When the F_O defect in a-In-Zn-O (In/Zn = 1/1) (EF at the conduction band edge, referenced to half the total energies of F2 and O2) is calculated with HSE06 (remark: a learned potential made the glass; not checked against measurements; some sites trap no further electrons), the standard deviation of the formation energy over sites, charge state +1 is 0.30 eV.
We ran r2SCAN+rVV10 on the reaction AlCl3(g) → AlCl2* + Cl* (dissociative adsorption; AlCl2 goes to the N atom and Cl to the In atom) at two top atoms that face each other across a trough (bare In and bare N) on clean (10-10) surface of InN (surface cell area 1.61 nm²) and found that its ZPE correction to the activation barrier, relative to the adsorbed state is -0.02 eV, its zero-point energy correction to the transition-state energy relative to the separated reactants is 0.03 eV, its ZPE(adsorbed state before reaction) − ZPE(separated reactants) is 0.04 eV and its ZPE(product) − ZPE(separated reactants) is 0.03 eV.
When the reactant complex of the gas-phase abstraction AlH(CH3)2 + Br → Al(CH3)2 + HBr (doublet) is calculated with ωB97X-D3(BJ), the Al-H bond length (bond that breaks during the reaction) is 1.59 Å, the Mayer bond order of the Al–H bond broken in the reaction is 0.94, the bromine–hydrogen distance for the bond that the reaction forms is 3.30 Å and the Br-H MBO (bond formed on reaction) is 0.00.
We ran transition-state theory on RPBE with r2SCAN+rVV10's prefactor on a single vanadium atom on the (100) face of copper (remark: the same calculation in r2SCAN+rVV10 missed its lab check on barriers; the prefactor is assumed, and may be tenfold off) and found that its rate constant kex(25 °C) per path for exchange with a surface atom is 2.8 s⁻¹, its rate constant kex(100 °C) per path for exchange with a surface atom is 750 s⁻¹, its rate constant kex(250 °C) per path for exchange with a surface atom is 430000 s⁻¹ and its rate constant kex(400 °C) per path for exchange with a surface atom is 1.5e+07 s⁻¹.